First-principles data

compound; functional; remark; lowest-energy spin multiplicity
gaseous NiCl2; ωB97M-V//ωB97X-D3(BJ); -; 3
gaseous WH2(SiH3)Cp; ωB97M-V//ωB97X-D3(BJ); a ground state's spin is unsure; 3